First-principles data

Calculations on the reaction Si-O + HBr → Si-Br + H-O of one molecule with one Si-O bond in standard-density a-SiO2 network prepared by the bond-switch technique (at one 1.6 Å bond picked as typical, with the attacked Si bonded to 4 O, and the leaving O to 2 Si at an angle of 147° to the bond) with transition-state theory on r2SCAN+rVV10 (remark: not checked against measurements; the glass is a bond-switching model; the highest of 3 saddles; the attacked bond doesn't fully break; a higher saddle may lie on the way; no tunnelling or back reaction) yield a lg A at 900 °C (prefactor A in s⁻¹, incl. ZPVE contribution) of 12.0.